Task: estimate the RPA@r²SCAN result for ZnAsP (P3m1).
Answer: formation energy 0.14 eV/atom

Task: estimate the PET-OMat-S (machine-learned potential) result for FePd4Si2 (R-3m).
Answer: formation energy -0.41 eV/atom

Task: estimate the r2SCAN result for Fe2AgIn3 (P4/mmm) (remark: doubtful: it includes the strain energy of another functional's geometry).
Answer: formation energy 0.27 eV/atom

Task: estimate the PET-OMat-S (machine-learned potential) result for Cr3NbZr2N6 (P3m1).
Answer: formation energy -0.95 eV/atom

Task: estimate the LDA result for PbInAsSe (R3m) (remark: doubtful: it includes the strain energy of another functional's geometry).
Answer: formation energy -0.12 eV/atom

Q: What does optB88-vdW give for HfWSiGe (P2_1/m)?
A: The formation energy is -0.13 eV/atom.

Q: What does rVV10 give for ScRhSi (Pnma) (remark: doubtful: it includes the strain energy of another functional's geometry)?
A: The formation energy is -1.02 eV/atom.

Q: What does WC give for Fe2TlSe2 (I4/mmm) (remark: doubtful: it includes the strain energy of another functional's geometry)?
A: The formation energy is -0.20 eV/atom.

Task: estimate the HSE06 result for Ru4Ag2CuNi5 (Cm) (Cm configuration, 33% heteroatomic pairs) (remark: doubtful: it includes the strain energy of another functional's geometry).
Answer: formation energy 0.30 eV/atom

Task: estimate the PBEsol result for Mg4Hf4Cu3AgAu4 (P-43m).
Answer: formation energy -0.38 eV/atom

Task: estimate the LDA result for Pt2FeCo (Imm2) (remark: doubtful: it includes the strain energy of another functional's geometry).
Answer: formation energy 0.03 eV/atom

Task: estimate the LDA result for rock-salt HgSe.
Answer: formation energy -0.14 eV/atom
As measured, HgSe (cubic, F-43m) has a formation enthalpy of -59 kJ/mol.

Q: What does AM05 give for ordered Hg0.8Zn0.2Se0.8Te0.2 (Imm2) (remark: doubtful: it includes the strain energy of another functional's geometry)?
A: The formation energy is -0.31 eV/atom.

Task: estimate the SOGGA result for V3PtB4 (Pmmm) (remark: doubtful: it includes the strain energy of another functional's geometry).
Answer: formation energy -0.77 eV/atom

Task: estimate the r2SCAN result for MoCo4Pt (F-43m) (remark: doubtful).
Answer: formation energy -0.02 eV/atom

Task: estimate the PBEsol result for TiWO4 (C2/m).
Answer: formation energy -2.42 eV/atom